## Co8Fe in I4/mmm, -1.6% uniaxial strain along [100]
DFT-PBEsol results
near-Fermi-level density of states (DOS, window half-width ≈ 0.2 eV): 1.054 states/eV per atom
spin polarisation of the electronic states near the Fermi level: -68.68 %
largest on-site spin moment: 2.526 Bohr magnetons
E_strained − E_unstrained: 2.602 meV/atom
uniaxial stress σ (positive in tension): -4.902 GPa